First-principles data

crystal; space group; case; method; remark; result
RhPtNiAl₃; #99; point defect Pb_Al (next to 5 Al, 4 Ni and 4 Pt), site fraction 1/12; r2SCAN meta-GGA; -; DOS within ~0.4 eV of EF 0.358 states/eV per atom
Hf₃ZrTaS₁₀; #156; neutral point defect v_S (site 5 of 10), 45 atoms/cell; DFT-LDA; -; DOS within ~0.4 eV of EF 0.328 states/eV per atom
Ti₅Sn₃; #193; point defect Lu_Ti (8-fold site), site fraction 1/20; HSE06 hybrid DFT; -; DOS within ~0.4 eV of EF 0.524 states/eV per atom
Mn₃Fe₃PtCo; #99; -; DFT (PBEsol); doubtful; "DOS within ~0.4 eV of EF 1.272 states/eV per atom; spin polarization near the Fermi level 1.02 %; largest atomic spin magnetic moment 1.798 μ_B"